[r²SCAN] La₄CuNiO₈ in Cmmm (remark: doubtful: it includes the strain energy of another functional's geometry): energy of mixing from La2CuO4 and La2NiO4 in the I4/mmm structure = 6.836 meV/atom